Calculated properties

DFT (PBEsol) predicts that Ca2Pd3AuSi4 (calcium palladium gold silicide) in C222, no. 21 has a D(E) averaged from about 0.4 eV below to about 0.4 eV above EF of 0.464 states/eV per atom and a ΔH_mix relative to CaPd2Si2 (I4/mmm) and CaAu2Si2 (I4/mmm) of 0.084 meV atom⁻¹.